Simulation summary

r²SCAN-D4/SMD//B3LYP-D4 predicts that the aqueous cleavage of the Zr-N bond of ZrF3-NHZr(OH)3 (a cluster model of the oxidised surface of a nitride of Zr) by HF2⁻ (3 further explicit waters, etchant at 1 mol/L, a path on which the metal first binds the new group) (remark: this method missed its lab check; the metal has fewer neighbors than in many solids, so may react far more easily than its film; the metal may hold too few waters; ωB97M-V's barriers on metals are below measured ones; forms with a further bridge, which can be much lower, were left out) has a Gibbs energy of activation at 25 °C taken as the largest increase from the reactants or any preceding minimum of 58.0 kJ/mol and a log10 of the per-bond transition state theory rate in s⁻¹ at 25 °C in 1 M etchant of 2.6.